Calculated properties

FeLaSi2 (Cmcm), (100)-oriented surface, 10.3 Å film
functional: MACE-MPA-0 (machine-learned potential)
surface energy σ: 1.39 J m-2

Sc8P3S4 (C2/m), V_{Sc}[0] (next to 3 P and 3 S), 30-atom cell
functional: DFT (PBEsol)
mean density of states in a window of roughly ±0.4 eV centred on E_F: 0.380 states/eV per atom

double perovskite PtLa2MgO6, Ca_{Mg}, 1 in 4
functional: hybrid DFT (HSE06)
ΔE_sub: 0.23 eV

AlGa2InSb4 (P-4m2)
functional: hybrid DFT (HSE06)
calculated widest DOS gap near the Fermi level E_F: 0.777 eV
calculated electronic gap between occupied and empty levels: 0.777 eV

Rh4P4SeS3 (R3)
functional: DFT (r2SCAN)
remark: doubtful
electron effective mass: 1.25 mₑ

CsCl-type cobalt monosilicide (Pm-3m)
functional: hybrid DFT (HSE06)
mean density of states in a window of roughly ±0.4 eV centred on E_F: 0.103 states/eV per atom
spin polarisation near the Fermi level: 43.86 %
largest local magnetic moment (spin contribution): 1.079 μ_B

Sn2HfSe6 (P-31m), nanosheet, 2 layers
functional: mTASK
electron affinity: 5.23 eV

Co4Ni5 (I4/mmm), (100) surface, 3.7 Å film
functional: DFT (r2SCAN)
surface energy σ: 2.54 J m-2

CuCo4Nb (F-43m), Co_{Cu}[0], 24-atom cell, from the pure elements
functional: PET-OMat-S (machine-learned potential)
E_f: 0.09 eV

VNbGe2Sb2 (P4mm), Ti_{Nb}, 1 in 4
functional: r2SCAN+SOC
mean density of states in a window of roughly ±0.4 eV centred on E_F: 0.313 states/eV per atom

Ga4Pd3Ba (P4/mmm), Zn_{Ga}, 1 in 16
functional: DFT (PBEsol)
mean density of states in a window of roughly ±0.4 eV centred on E_F: 0.456 states/eV per atom

Zn3Rh2Y (P6/mmm), V_{Y}[0], 36-atom cell, from the pure elements
functional: DFT (PBEsol)
E_f: 4.17 eV

titanium orthosilicate (TiSiO4) (P-421m)
functional: DFT (PBEsol)
lowest q = 0 optical phonon frequency ν_opt (minus sign if imaginary): -30.27 1/cm

Bi2InPd6 (P-62m), (10-10)-oriented surface, 19.5 Å film
functional: HSE12s
calculated VBM–CBM gap: 0.00 eV

Al5NiPdCa (Imm2), (100)-oriented surface, 9.8 Å film
functional: SevenNet-0 (machine-learned potential)
surface energy σ: 0.98 J m-2

PtIr3 (P4/mmm), (110)-oriented surface, 9.6 Å film
functional: DFT (PBEsol)
mean density of states in a window of roughly ±0.2 eV centred on E_F: 1.248 states/eV per atom

AlIn2La6 (P-62m)
functional: DFT (r2SCAN)
calculated VBM–CBM gap: 0.00 eV

Ga4In8Sb5P7 (C2)
functional: DFT (r2SCAN)
formation energy per atom: -0.28 eV atom⁻¹

GaIn8Mg6 (R-3), (0001)-oriented surface, 12.2 Å film
functional: DFT (r2SCAN)
mean nearest-neighbor separation: 2.991 Å
separation of the film's two opposite outermost atomic planes: 10.02 Å

Th2NBiO (I-4m2)
functional: DFT (r2SCAN)
volume per atom: 21.7 Å³ per atom

AlTlAg2S4 (I-4), In_{Al}, 1 in 4
functional: hybrid DFT (HSE06)
remark: doubtful
calculated widest DOS gap near the Fermi level E_F: 1.401 eV

Al6Ni3Co2Ru (I4mm)
functional: rMS-RPBEl
mean density of states in a window of roughly ±0.4 eV centred on E_F: 0.312 states/eV per atom
spin polarisation near the Fermi level: 8.14 %
largest local magnetic moment (spin contribution): 0.997 μ_B

Co4Fe3, thin (001)-oriented layer, about 10 Å thick ({100} on the underlying cubic axes), with Ni for the outermost Co
functional: hybrid DFT (HSE06)
remark: doubtful: the cells may be in different spin or electronic states, so their differences needn't come from the stated change
work function φ: 3.55 eV

Cd3PbS4 (Cm), (010)-oriented surface, 8.4 Å film
functional: HISS+SOC
calculated VBM–CBM gap: 2.65 eV